Calculated properties

DFT (r2SCAN) predicts that Ni3S4 (Fd-3m) has a largest atomic moment of 0.47 μB, a magnetisation of 0.03 T and a size of the spin polarisation at Fermi level of 60 %. Boltzmann equation in r2SCAN gives BeGeAs2 (I-42d) a share of the lattice thermal conductivity that is tunnelling between modes at 300 K by the Boltzmann equation in r2SCAN of 0.31 %, a ratio of the best direction's lattice thermal conductivity to the worst's at 300 K by the Boltzmann equation in r2SCAN of 1.03, a lattice thermal conductivity in its worst direction at 300 K by the Boltzmann equation in r2SCAN of 45.25 W/(m K), a mean width of the phonons, as a share of their frequency, at 300 K by the Boltzmann equation in r2SCAN of 0.24 % and a mean lattice thermal conductivity in r2SCAN at 300 K of 46.1 W/(m K). r2SCAN with the coupling to phonons predicts that ZrTi2Ni (Cmcm) has a Sommerfeld coefficient γ in r2SCAN, with any correction for spin-orbit coupling of 7.16 mJ/(mol K²). r2SCAN+rVV10 predicts that SrMg5Sb4 (P-3m1) has a net magnetic moment of 0.0 μB per atom. revTPSS gives Heusler GaTiFe2 a density of 7.99 g/cm³ and a states at Fermi level of 0.90 per eV per atom. BSE on r2SCAN predicts that Ba5OS4 (R-3m, #166) has a linear dichroism of the O K edge of 0.62 Mb and a depth of the O K edge's first peak under the conduction band by the Bethe-Salpeter equation of -0.6 eV. HSE06+D3 predicts that Tm3Al5O12 (Ia-3d) has an electronic permittivity of 3.28, a lowest optical vibration at Γ of 94 cm⁻¹ and a highest vibration at Γ, with the longitudinal shift of 909 cm⁻¹. r2SCANh predicts that Ba3W2O9 (R-3c) has a computed least direct gap of 4.89 eV, a computed band gap with spin-orbit coupling of 4.78 eV, a density of 7.39 g/cm³ and an energy above competing phases of -1 meV/atom. DFT (r2SCAN) predicts that Al11Tc4 (P-1, #2) has a bulk modulus of 150 GPa. DFT (r2SCAN) gives the (100) face of FeMnZr (Amm2, #38) a surface energy of 2.2 J/m². hybrid DFT (HSE06) gives GaNdSb2 (I-42d, #122) (remark: 4f levels left out) a computed band gap of 0.0 eV. r2SCAN, at 300 K with vibrations gives AlZrCo2 (Fm-3m, #225) a volume at 300 K with vibrations by r2SCAN of 14.18 Å³ per atom. DFT (r2SCAN) gives Ga5MnV (Cmmm, #65) a net magnetic moment of 0.4 μB per atom. DFT (r2SCAN) gives SnCrCuS4 (Imma, #74) a bulk modulus of 88 GPa. DFT (r2SCAN) gives GaZnAgSe3 (Cm, #8) a density of 5.49 g/cm³, an energy above competing phases of 21 meV/atom and a cohesive energy of 3.08 eV/atom. DFT (r2SCAN) gives Co2Zr4N (Fd-3m, #227) a spin polarisation of the current, negative for the minority spin of 0.00 %, a lowest plasma frequency of any direction of 1.04 eV, a highest plasma frequency of any direction of 1.04 eV, a resistivity times mean free path of 59.9 10⁻¹⁶ Ω m², a resistivity times mean free path, along the best axis of 59.9 10⁻¹⁶ Ω m² and a resistivity times mean free path, along the worst axis of 59.9 10⁻¹⁶ Ω m².